First-principles data

When Y2SbSe in R-3m, No. 166 is calculated with LDA, the density of states within about 0.2 eV of the Fermi level is 0.369 states/eV per atom, the mean Fermi velocity is 6.585 10⁵ m/s, the shear modulus (Hill average) is 46.78 GPa, the Young's modulus (Hill average) is 117.5 GPa, the elastic constant C11 is 137.8 GPa and the elastic constant C12 is 39.34 GPa.
When Bi2S2Se in R-3m, No. 166 is calculated with PET-OMat-S+D3(BJ) (machine-learned potential), the bulk modulus is 37 GPa.
When ordered Ga0.8Al0.2P in I-4, No. 82 is calculated with HSE06, the calculated smallest direct gap is 2.906 eV.
When Cr2Ba2OSe2F2 in I4/mmm, No. 139 is calculated with r2SCAN (remark: not the ground state), the magnetic moment is 0.89 μB per atom.
We ran PBEsol on ordered Hg0.5Zn0.5S in P3m1, No. 156 and found that its bulk modulus is 66 GPa.
When ZnLa2O2 in I4/mmm, No. 139 is calculated with PET-OMat-S (machine-learned potential), the volume is 22.2 Å³ per atom.
When ZrO2 in P42/nmc (+2% uniaxial strain along [001], other dimensions held) is calculated with PBEsol, the energy relative to the unstrained cell is 3.938 meV/atom and the uniaxial stress, positive in tension is 5.497 GPa.
We ran r2SCAN+D4 on CdSbO2Cl in P2_1/m, No. 11 and found that its static dielectric constant is 13.7.
We ran M06-SX on ScNaS2 in R3m, No. 160 and found that its calculated smallest direct gap is 4.119 eV.
We ran PBEsol on FrPtF6 in R-3m (remark: doubtful) and found that its lattice constant a is 5.773 Å and its lattice constant c is 16.07 Å.
When Al3In4P6Sb in Cm, No. 8 is calculated with HISS+SOC, the calculated band gap is 2.10 eV.
When ZnNiFe2N in P4/mmm, No. 123 is calculated with PBEsol, the density of states within about 0.4 eV of the Fermi level is 0.819 states/eV per atom, the spin polarisation near the Fermi level is -25.71 % and the largest spin moment on one atom is 1.703 μB.